{"compound": "tetragonal Al₃Fe₂Ru", "space_group": "P4/mmm", "system": "(1 1 0) surface, 6.2 Å film", "method": "DFT-HSE06", "net spin moment [Bohr magnetons per atom]": 0.89}
{"compound": "monoclinic Br₂I₄Rb₂Tc", "space_group": "C2/m", "system": "(0 0 1) surface, 12.6 Å film", "method": "DFT-r2SCAN", "remark": "doubtful: a label or description may not fit the structure that was computed", "surface formation energy [J m⁻²]": 0.08}
{"compound": "SnGeSi10", "space_group": "P3m1", "system": "C substituting for Si (site 9 of 10), 1 in 40", "method": "DFT-PBEsol", "substitution energy [eV]": 2.11}
{"compound": "Ba3ScTi2O9", "space_group": "P-3m1", "method": "DFT-HSE06", "remark": "doubtful: the cell isn't fully relaxed", "net spin moment [Bohr magnetons per atom]": 0.07}
{"compound": "trigonal C₂Hf₃N₄Zr₃", "space_group": "P3m1", "system": "Ge_C (next to 6 Zr), 1 in 6", "method": "DFT (LDA)", "near-Fermi-level density of states (DOS, window half-width ≈ 0.4 eV) [states/eV per atom]": 0.288}
{"compound": "cubic Au₄Ca₃Y", "space_group": "Im-3m", "method": "DFT-r2SCAN", "unit-cell parameter a [Å]": 7.180}
{"compound": "orthorhombic Cu₁₃Pd₃", "space_group": "Amm2", "system": "neutral Pd_Cu (site 6 of 7), 32-atom cell, Pd-rich", "method": "vdW-DF3-opt2", "remark": "doubtful: it includes the strain energy of another functional's geometry", "E_f [eV]": -0.07}
{"compound": "orthorhombic BrClO₂Sc₂", "space_group": "Pmm2", "system": "sheet, 3 layers", "method": "rVV10", "cleavage energy Ecl [J m⁻²]": 0.27}
{"compound": "trigonal F₆PdSn", "space_group": "P-31c", "method": "SevenNet-0 (machine-learned potential)", "ΔHf [eV atom⁻¹]": -1.91}
{"compound": "monoclinic MoO₅V", "space_group": "Cm", "method": "DFT-HSE06", "near-Fermi-level density of states (DOS, window half-width ≈ 0.2 eV) [states/eV per atom]": 0.113}
{"compound": "monoclinic Mo₅Nb", "space_group": "C2/m", "method": "DFT-r2SCAN", "near-Fermi-level density of states (DOS, window half-width ≈ 0.4 eV) [states/eV per atom]": 0.529, "Hill-averaged shear modulus GH [GPa]": 117.0, "aggregate Young's modulus Y (VRH) [GPa]": 304.7, "νH": 0.302, "polycrystalline longitudinal sound velocity [km s⁻¹]": 6.450, "transverse sound velocity vt of the polycrystalline aggregate [km s⁻¹]": 3.433}
{"compound": "NiMn6Pd", "space_group": "Pmm2", "method": "PBEsol+DMFT", "maximum dynamically screened moment of a d shell in the paramagnetic state [μ_B]": 1.135, "max. d-shell μ_inst [μ_B]": 2.354, "quasiparticle mass enhancement 1/Z": 2.043}
{"compound": "orthorhombic AgAlCu₂In₃", "space_group": "Amm2", "method": "DFT-r2SCAN", "volume [Å3/atom]": 18.6}
{"compound": "NiAs-type AlAs", "system": "Zr_Al, 1 in 18", "method": "DFT-PBEsol", "substitution energy [eV]": -1.30}
{"compound": "tetragonal ClNiO₃Sr₂", "space_group": "P4/nmm", "system": "(1 0 0) surface, 7.6 Å film", "method": "DFT-r2SCAN", "net spin moment [Bohr magnetons per atom]": 0.14}
{"compound": "LaIrAl3", "space_group": "I4mm", "system": "(100) surface, 4.3 Å film", "method": "DFT-HSE06", "computed Eg [eV]": 0.00}